Computed values

Crystal	Symmetry	Case	Method	Remark	Highest zone-center phonon [cm⁻¹]
cubic Al1 Co2 Cu1	Fm-3m	lattice parameters set to Rh2CuAl values	DFT-PBEsol	without LO-TO splitting	264
tetragonal Ag1 As2 Sb1	I-42d	-	MACE-MPA-0 (machine-learned potential)	without LO-TO splitting	200
Ga4P3As	R-3m	on the lattice of In4P3As	DFT (r2SCAN)	without LO-TO splitting	172
ZrAl	Cmcm	on the lattice of ZrSi	hybrid DFT (HSE06)	without LO-TO splitting	479
orthorhombic N2 Nb1 Ti3	Imm2	-	DFT-PBEsol	without LO-TO splitting	659
Pd2AuCu	P4/mmm	-	DFT-PBEsol	without LO-TO splitting	220
PdInO2	R-3m	-	hybrid DFT (HSE06)	without LO-TO splitting	683
SiGe7	P-4m2	-2% uniaxial strain along [110]	GFN1-xTB (tight binding)	without LO-TO splitting	316
rhombohedral K1 Nb2 O6 Rb1	R3m	-	MACE-MPA-0 (machine-learned potential)	without LO-TO splitting	845
Mg2Pb2SnS5	R3m	at 2 GPa	DFT (r2SCAN)	without LO-TO splitting	335
tetragonal F1 I1 Na1	I4/mmm	-	PET-MAD-S 1.6 (machine-learned potential)	without LO-TO splitting	343
rhombohedral Cu1 In1 Te2	R3m	-	PET-OMAD-S (machine-learned potential)	without LO-TO splitting	192
trigonal Mn1 Ni2 Sc2 Sn1	P-3m1	lattice parameters set to Sc2MnRu2Sn values	DFT (r2SCAN)	without LO-TO splitting	259
trigonal C1 Si1 Sn6	P3m1	(0001) in-plane biaxial strain of +0.75%	PET-OMat-S (machine-learned potential)	without LO-TO splitting	497
tetragonal Cd1 Mg4 S1 Se4	I-4m2	-	DFT-PBEsol	without LO-TO splitting	347
orthorhombic In3 Pd3 Pt3 Sc2 Zr1	Imm2	(100) in-plane biaxial strain of -1%	DFT-PBEsol	without LO-TO splitting	233